According to TASK, V_O near the a-HfO2/a-SiO2 interface (5.5 Å into the amorphous HfO2 from interface 1, at a site bonded to 3 Hf) (remark: one site in one model; a lower structure may be missing; the same calculation in HSE06 missed its lab check) has a transition level above valence band of amorphous HfO2 (+2/+1) of 3.23 eV.